Simulation summary

As1 Au1 Ca1 Sr1 [F$\bar{4}$3m]; r2SCAN+rVV10; energy above hull 81 meV/atom; cohesive energy 3.83 eV/atom; density 6.60 g/cm³; formation energy with spin-orbit coupling -1.059 eV/atom